Calculated properties

intermetallic La5Ga5Al2 (C2/m, No. 12) | r²SCAN | Ga 4p orbital occupancy per atom: 2.2 | EF-referenced center of mass of the occupied Ga 4p partial DOS: -1.74 eV | Al 3p orbital occupancy per atom: 2.1 | EF-referenced center of mass of the occupied Al 3p partial DOS: -2.46 eV
nickel gallium chromium oxide (NiGaCrO4) (P4122, No. 91) | r2SCAN+U | Ni 3d orbital occupancy per atom: 8.2 | Ni 3d-band center vs. VBM (occupied states): -2.62 eV | Ga 4s orbital occupancy per atom: 0.5 | Ga 4s-band center vs. VBM (occupied states): -6.53 eV | Ga 4p orbital occupancy per atom: 0.8 | Ga 4p-band center vs. VBM (occupied states): -4.58 eV